- trigonal Sn2CuPd(11-20) surface (space group P-3m1), 8.2 Å thick layer: r2SCAN+SOC (remark: doubtful: it includes the strain energy of another functional's geometry) surface energy 1.04 J/m²
- trigonal Zn3HgS4(11-20) surface (space group P3m1), 5.8 Å thick layer: HISS (remark: doubtful: it includes the strain energy of another functional's geometry) surface energy 0.42 J/m²
- In3Ga2As2Sb3 (space group R3m), (11-20) surface, 4.4 Å film: r2SCAN meta-GGA surface energy 0.41 J/m²
- monoclinic GaCu2Ca2(010) surface (space group C2/c), 11.1 Å thick layer: HSEsol (remark: doubtful: it includes the strain energy of another functional's geometry) surface energy 0.92 J/m²
- Fe7Co2 (space group P-3m1), (10-10) surface, 13.7 Å film: r2SCAN meta-GGA surface energy 2.80 J/m²
- orthorhombic Cr5V(010) surface (space group Cmmm), 12.0 Å thick layer: MACE-MPA-0 (machine-learned potential) surface energy 3.19 J/m²
- hexagonal ScCsS2(11-20) surface (space group P63/mmc), 5.7 Å thick layer: PET-OMAD-S (machine-learned potential) surface energy 0.53 J/m²
- Sr4SSe3 (space group P2/c), (110) surface, 11.0 Å film: vdW-DF3-opt1 (remark: doubtful: it includes the strain energy of another functional's geometry) surface energy 0.73 J/m²
- orthorhombic Al2InNP2(100) surface (space group Imm2), 7.5 Å thick layer: HSE06 hybrid DFT surface energy 0.95 J/m²
- Ni3Cu2Ga (space group Cmmm), (100) surface, 11.0 Å film: r2SCAN meta-GGA surface energy 2.03 J/m²
- cubic WNb(111) surface (space group Fd-3m), 11.1 Å thick layer: HSE06 hybrid DFT (remark: doubtful: it includes the strain energy of another functional's geometry) surface energy 3.24 J/m²
- Cr2Al3 (space group P4132), (001) surface, 11.3 Å film: SevenNet-0 (machine-learned potential) surface energy 1.65 J/m²
- rhombohedral GaInP2(11-20) surface (space group R-3m), 6.0 Å thick layer: r2SCAN meta-GGA surface energy 0.84 J/m²
- BaIrIn2 (space group Cmcm), (001) surface, 8.1 Å film: r2SCAN+SOC (remark: doubtful: it includes the strain energy of another functional's geometry) surface energy 0.80 J/m²
- orthorhombic Al3Cu2CoZrHf2(010) surface (space group Amm2), 11.1 Å thick layer: DFT (PBEsol) surface energy 2.20 J/m²
- tetragonal SnHgCs2Te4(100) surface (space group I-42m), 4.5 Å thick layer: r2SCAN meta-GGA surface energy 0.19 J/m²
- Ti2Co (space group I4/mcm), (100) surface, 5.8 Å film: r2SCAN meta-GGA surface energy 2.41 J/m²
- monoclinic ScLuY2O6(001) surface (space group P21/c), 8.6 Å thick layer: r2SCAN+D3(BJ)-ATM surface energy 1.56 J/m²
- TaRhNiZn (space group I-4m2), (100) surface, 3.9 Å film: r2SCAN+rVV10 surface energy 2.57 J/m²
- MoCu4 (space group I4/mmm), (110) surface, 7.2 Å film: r2SCAN+SOC (remark: doubtful: it includes the strain energy of another functional's geometry) surface energy 2.03 J/m²
- tetragonal In2AuBaGe(100) surface (space group I4mm), 7.0 Å thick layer: PET-OMAD-S (machine-learned potential) surface energy 0.66 J/m²
- SrZn3 (space group Pmmn), (100) surface, 4.3 Å film: HISS (remark: doubtful: it includes the strain energy of another functional's geometry) surface energy 0.81 J/m²
- monoclinic Al4CuCo3(110) surface (space group P2/m), 9.2 Å thick layer: DFT (PBEsol) surface energy 1.98 J/m²
- tetragonal TiGeO4(100) surface (space group I-4m2), 7.4 Å thick layer: DFT (PBEsol) surface energy 0.81 J/m²